DFT results

Nb4AlC3 MAX phase, r2SCAN-relaxed structure / PBEsol / Fermi velocity averaged over the Fermi surface: 4.21 ×10⁵ m/s
loss of one Cl atom from adsorbed MoOCl4 to the Mo(110) surface, leaving MoOCl3* and Cl*, at a NH precoverage of 5.3 per nm², supercell area of 1.12 nm² / rev-vdW-DF2 (remark: this method missed its lab check on clean surfaces' barriers; the layer rearranges into a higher form than its reference, and a lower one may exist; no saddle, as the path falls straight to the products; the top lies below the separated reactants or products) / top of the proposed energy profile, with the gas-phase reactant as the zero of energy: -5.74 eV
tetragonal Zr2Al in I4/mcm, No. 140 / r2SCAN + Boltzmann transport (remark: this method missed its lab check; the mean free path is too short for Boltzmann transport to be reliable) / a-axis phonon-limited resistivity at 373 K: 66.9 μΩ cm / electron-phonon resistivity at 373 K along [001]: 41.4 μΩ cm / orientationally averaged phonon-limited resistivity at 373 K: 55.5 μΩ cm
the reactant complex of the gas-phase reaction Si(CH3)3(NHSi(CH3)3) + Si(OH)(CH3)(OSiH3)2 → Si(CH3)(OSiH3)2(OSi(CH3)3) + Si(CH3)3(NH2), singlet; second reactant: a molecular model of a silanol beside a methyl; surface modeled: a low-k organosilicate / ωB97X-D3(BJ) / d(Si–N) for the bond broken by the reaction: 1.75 angstrom / bond order (Mayer) of the Si–N bond broken on going from reactants to products: 0.99 / d(H–O) for the bond broken by the reaction: 0.98 angstrom / bond order (Mayer) of the H–O bond broken on going from reactants to products: 0.85 / r_Si–O (bond formed during the reaction): 3.67 angstrom / Mayer bond order for the silicon–oxygen bond established in the course of the reaction: 0.02
TiN(111), with a full layer of O in the places of the next N, after adsorbing 12.9 Cl per nm², 0.93 nm² supercell / r2SCAN+rVV10 (remark: a rebuilt layer, which a real surface needn't reach) / surface work function: 6.95 eV / ΔWF vs. unmodified surface: 1.32 eV
La2Si2O7, amorphous phase / r2SCAN+rVV10 (remark: a learned potential made the glass) / mass density (ρm): 4.71 g/cm3
Cl substituting for W at the coincidence interface of tetragonal WSi2(110) with Ta-terminated WC-type TaN(0001), interfacial solute density of one atom per 0.71 nm², 4:9 surface cells in coincidence at 0.2°, TaN side strained by 3.1% and 2.3% / r²SCAN (remark: not checked against measurements; an idealized interface, with no sites tried inside the TaN) / energy change on moving the solute from a substitutional site in bulk WSi2 to the most stable segregation site: -3.28 eV
amorphous InGaZnO_x (In/Ga/Zn molar ratio 3/1/2), O atom (bonded to 2 Ga and 1 Zn; 3.80 Å from the defect) at interstitial H (charge +1; as a hydroxyl; nearest metals In at 2.6 Å, In at 2.7 Å, Ga at 2.9 Å, In at 3.0 Å and Ga at 3.1 Å) / r²SCAN (remark: such values missed their lab check; a learned potential made the glass) / ¹⁷O quadrupole coupling constant (C_Q): -5.02 MHz / asymmetry ηQ of the quadrupole coupling tensor: 0.59
polar orthorhombic (Pca21) Hf0.5Zr0.5O2 with Sc on 12.5% of the cation sites and compensating vacancies on 3.12% of the O sites, (001)-oriented film at +2% biaxial strain, single Hf14Zr14Sc4O62 special quasirandom structure / LDA (remark: not checked against measurements) / unit-cell parameter a: 5.245 angstrom / unit-cell edge b: 5.106 angstrom / unit-cell dimension along the c axis: 4.976 angstrom
substitution step from [WOF4(OH)]⁻ to [WOF5]⁻ in water (HF consumed, H2O released) / LC-ωPBE-D3(BJ)/SMD//B3LYP-D4 with no outer waters (remark: not checked against measurements, and ωB97M-V/SMD's mean absolute error on binding constants is 8.1 log units) / log_10 K (25 °C): 3.7
cubic gallium antimonide in F-43m, No. 216, Si_Sb at the (110) APB, charge state -1, relative to its bulk site / HSE06 on r2SCAN geometries (VASP) (remark: not checked against measurements) / relative energy of the site adjacent to 3 Ga and 1 Sb atoms at a distance of 1.2 Å from the middle of the fault: -0.123 eV / relative energy of the site adjacent to 4 gallium atoms at a distance of 3.2 Å from the middle of the fault: 0.025 eV
K + Sc system (two neutral atoms in free space), most stable electronic state found within the spin-unrestricted approach / scalar-relativistic r2SCAN / ⟨S²⟩ at 0.5 Å: 1.00 / ⟨S²⟩ at 0.6 Å: 2.00 / ⟨S²⟩ at 0.7 Å: 2.00 / ⟨S²⟩ at 0.8 Å: 6.00 / ⟨S²⟩ at 0.9 Å: 6.01 / ⟨S²⟩ at 1 Å: 6.01